{"formula": "otherwise saturated Cl/Si(001)-(2×1) surface", "case": "reaction SnH4(g) → SnH3* + H* (dissociative adsorption) at the two atoms of one dimer (bare Si and bare Si), in-plane supercell area of 2.36 nm²", "xc": "rev-vdW-DF2//r2SCAN+rVV10", "remark": "r2SCAN+rVV10 missed its lab check on barriers", "activation energy from the adsorbed state [eV]": 0.02, "transition state energy ETS referenced to the non-interacting reactants [eV]": -0.83, "Ea,rev [eV]": 1.69}
{"formula": "α-cristobalite SiO2(101) with 4.9 single silanols per nm²", "case": "etch step (*O)3Sn(OH) + HCl(g) → (*O)3SnCl + H2O(g) (HCl replacing OH; Sn in place of the reacting Si atom), 1.63 nm² cell", "xc": "rev-vdW-DF2//r2SCAN+rVV10", "remark": "r2SCAN+rVV10 missed its lab check on barriers; a higher saddle may lie on the way; the saddle covers only a later part of the step", "activation energy barrier with the start of the path taken as zero [eV]": 0.22, "transition state energy ETS referenced to the free reactants [eV]": -0.86, "overall energy barrier (largest increase from any state to a subsequent one, including desorption) [eV]": 0.59}
{"formula": "pristine GaAs(001) c(4×4)β", "case": "reaction Zn(C2H5)2(g) → ZnC2H5* + C2H5* (dissociative adsorption) at the two atoms of one dimer (bare As and bare As), for the centre dimer of a block in a cell of 1.28 nm²", "xc": "rev-vdW-DF2//r2SCAN+rVV10", "remark": "r2SCAN+rVV10 missed its lab check on barriers; other bonds change too; the saddle covers only part of the step", "activation energy from the adsorbed state [eV]": 1.36, "relative energy of the transition state (zero = separated reactants) [eV]": 0.85}
{"formula": "(100)-(2×1) Si₀.₅Ge₀.₅ with one H on each dimer atom", "case": "etch step (*Ge)(*GeH)(*Si)SiH + H2O(g) + H2O(g) → (*Ge)(*GeH)(*Si)Si(OH) + H2(g) + H2O(g) (H2O replacing H, with a second H2O as the proton's relay), initial bond lengths at one Si site: Si–H 1.49 Å, Si–Si 2.36 Å, Si–Ge 2.40 and 2.45 Å, cell area 1.22 nm²", "xc": "ωB97M-V//r2SCAN+rVV10", "remark": "r2SCAN+rVV10 missed its lab check on barriers; one random arrangement of the alloy", "activation energy from the adsorbed state [eV]": 1.46, "apparent activation barrier relative to the separated reactants [eV]": 0.78, "reverse activation energy from the adsorbed products [eV]": 1.86, "overall barrier including desorption (largest rise from any state to a later one) [eV]": 1.46}
{"formula": "a-HfO₂ (6.7 OH/nm²)", "case": "reaction C6H13S* → C6H12 + S* + H* at a full inhibitor layer of hexanethiol (bound by HexSH + OH* → C6H13S* + H2O; 4.2 per nm²), A = 1.19 nm² per cell", "xc": "optB88-vdW//r2SCAN+rVV10", "remark": "r2SCAN+rVV10 missed its lab check on layers' densities and losses; one patch of a glass that a learned potential made", "activation barrier [eV]": 2.14, "ΔE_rxn to the adsorbed products [eV]": 1.05, "ΔE_rxn to the separated products [eV]": 2.28, "reaction energy for desorption of the gaseous product [eV]": 1.23}
{"formula": "clean Ge(001)-2×1, strained by −1.5% in its plane", "case": "reaction Si2H6(g) → Si2H5* + H* (dissociative adsorption) at the two atoms of one dimer (bare Ge and bare Ge), 2.48 nm² cell", "xc": "r2SCAN+rVV10", "remark": "this method missed its lab check on barriers", "activation energy from the adsorbed state [eV]": 0.50, "relative energy of the transition state (zero = separated reactants) [eV]": -0.03, "Ea,rev [eV]": 1.75, "overall barrier height, largest energy difference between any state and a later, higher one [eV]": 0.50}
{"formula": "bare GaN (10-10) slab subjected to −3.0% in-plane strain", "case": "reaction NH3(g) → NH2* + H* (dissociative adsorption; NH2 goes to the Ga atom and H to the N atom) at two bonded surface atoms (bare Ga and bare N), A = 1.24 nm² per surface cell", "xc": "RPBE//r2SCAN+rVV10", "remark": "r2SCAN+rVV10 missed its lab check on barriers", "activation energy from the adsorbed state [eV]": 0.88, "relative energy of the transition state (zero = separated reactants) [eV]": -0.23, "Ea,rev [eV]": 1.61}
{"formula": "bare (100) face of TiN", "case": "reaction EtSH → SH* + C2H5* (EtSH = ethanethiol), A = 1.16 nm² per cell", "xc": "optB88-vdW//r2SCAN+rVV10", "remark": "r2SCAN+rVV10 missed its lab check on barriers; a lower path may exist", "activation barrier from the adsorbed state [eV]": 0.96, "ΔETS (vs. separated reactants) [eV]": 0.11}
{"formula": "hydroxylated α-Al2O3(0001), with 15.3 bridging OH per nm²", "case": "reaction O-H* + Hf(OMe)4 → O-Hf(OMe)3* + MeOH (first ligand exchange), 1.37 nm² cell", "xc": "RPBE//r2SCAN+rVV10", "remark": "r2SCAN+rVV10 missed its lab check on barriers", "activation energy from the adsorbed state [eV]": 0.31, "relative energy of the transition state (zero = separated reactants) [eV]": 0.60, "reverse activation energy from the adsorbed products [eV]": 0.63, "overall energy barrier including desorption (largest rise from any state to a later one) [eV]": 0.60}
{"formula": "hydroxylated bixbyite In2O3(111), with 3.4 bridging OH per nm²", "case": "reaction O-GaMe2* + H2O → O-GaMe(OH)* + CH4 (co-reactant's ligand exchange; following O-H* + GaMe3 → O-GaMe2* + CH4; the grafted Ga is bonded to one O and one OH of the surface), 1.78 nm² cell", "xc": "r2SCAN+rVV10", "remark": "this method missed its lab check on barriers; the barrier may be largely the molecule's release from another site", "activation energy from the adsorbed state [eV]": 1.40, "relative energy of the transition state (zero = separated reactants) [eV]": 0.25, "Ea,rev (from an intermediate) [eV]": 1.07, "overall energy barrier including desorption (largest rise from any state to a later one) [eV]": 1.40}
{"formula": "β-Si₃N₄(0001) with 6.0 surface NH₂ and 6.0 surface NH species per square nanometre", "case": "reaction N-InMe2* + NH3 → N-InMe(NH2)* + CH4 (co-reactant's ligand exchange; following N-H* + InMe3 → N-InMe2* + CH4; the grafted In is bonded to one N and two NH2 of the surface), A = 1.50 nm² per surface cell", "xc": "ωB97M-V//r2SCAN+rVV10", "remark": "r2SCAN+rVV10 missed its lab check on barriers", "activation energy from the adsorbed state [eV]": 1.48, "relative energy of the transition state (zero = separated reactants) [eV]": 1.10, "reverse activation energy from the adsorbed products [eV]": 1.79}